Calculations on the band of the bend of OH bonded to Al and Si (the higher in wavenumber of 2 such; one mode per cell) at the reacting site after the step O-SiMe3* + AlMe3 → O-AlMe2* + SiMe4 (earlier: SiMe3(NMe2) binds at O-H and loses NMe2 as HNMe2) on α-cristobalite SiO₂(101) slab bearing 4.9 single silanols (≡Si-OH) per square nanometer of surface (1.6 nm² surface cell) with rev-vdW-DF2 (remark: not checked against measurements; the product may have lower forms) yield an IR intensity per cell with the field normal to the surface of 100 km/mol.